Computed values

Q: What does r²SCAN+rVV10 give for SiH3(NEt2) adsorbed on amorphous SiO2 with 4.1 OH per nm² (0.69 intact molecules per nm²) (remark: one small patch, and a learned potential made the glass; the surface is metastable, as it has a lower form)?
A: The shortest donor-H-to-acceptor distance in O-H···N hydrogen bonds from the surface is 1.67 Å, the maximum adsorption-induced Si–N bond length change is 0.038 Å and the maximum adsorption-induced C–N bond length change is 0.024 Å.

Task: estimate the r²SCAN+rVV10 result for octafluorocyclobutane adsorbed on amorphous Al2O3 with 7.2 OH per nm² (0.90 intact molecules per nm²) (remark: one small patch, and a learned potential made the glass; the surface is metastable, as it has a lower form; a bond of the surface opens).
Answer: shortest donor-H-to-acceptor distance in O-H···F hydrogen bonds from the surface 2.02 Å, maximum adsorption-induced C–F bond length change 0.015 Å and largest C-C bond length change upon adsorption 0.011 Å

Q: What does r²SCAN+rVV10 give for HfCp(NMe2)3 adsorbed on β-Si3N4(0001) with 6.0 NH2 and 6.0 NH per nm² (0.67 intact molecules per nm²)?
A: The length of the shortest N-H···N H-bond, measured from the surface H atom to the acceptor is 2.31 Å, the maximum adsorption-induced Hf–C bond length change is -0.018 Å and the maximum adsorption-induced Hf–N bond length change is 0.016 Å.

Q: What does r²SCAN+rVV10 give for Hf(NMe2)4 adsorbed on GaN(0001), with OH on three in four of the top Ga atoms and H2O on the rest (coverage 0.95 per nm², intact) (remark: the slab has an unscreened polarization field; the surface is metastable, as it has a lower form; at best metastable, as a reacted form is lower in r2SCAN+rVV10)?
A: The shortest donor-H-to-acceptor distance in O-H···N hydrogen bonds from the surface is 2.11 Å and the maximum adsorption-induced Hf–N bond length change is 0.016 Å.

Task: estimate the r²SCAN+rVV10 result for Hf(MeCp)2Me(OMe) adsorbed on Si(100)-(2×1), with one OH and one H on each dimer, and every OH on the same side of the row (0.42 intact molecules per nm²).
Answer: length of the shortest O-H···O H-bond, measured from the surface H atom to the acceptor 1.74 Å, maximum adsorption-induced Hf–O bond length change 0.102 Å, maximum adsorption-induced C–O bond length change 0.038 Å and maximum adsorption-induced Hf–C bond length change -0.038 Å

Q: What does r²SCAN+rVV10 give for WCl₅/NH-terminated TiN(111), NH filling the next N layer (1.08 intact molecules per nm²) (remark: an idealized termination)?
A: The shortest donor-H-to-acceptor distance in N-H···Cl hydrogen bonds from the surface is 2.45 Å and the maximum adsorption-induced W–Cl bond length change is 0.078 Å.

Q: What does r²SCAN+rVV10 give for trimethyl(pyrrolidino)silane adsorbed on amorphous Si2N2O with 1.7 NH2, 3.4 OH and 3.4 NH per nm² (0.85 intact molecules per nm²) (remark: one small patch, and a learned potential made the glass; the surface is metastable, as it has a lower form)?
A: The length of the shortest N-H···N H-bond, measured from the surface H atom to the acceptor is 1.98 Å, the maximum adsorption-induced Si–N bond length change is 0.023 Å and the largest C-C bond length change upon adsorption is 0.015 Å.

Q: What does r²SCAN+rVV10 give for H2S adsorbed on 4H-SiC(0001), with one OH on each top Si atom (coverage 1.02 per nm², intact) (remark: an idealized termination)?
A: The shortest H-bond distance r(H···O), adsorbate S-H donor is 2.18 Å and the maximum adsorption-induced S–H bond length change is 0.006 Å.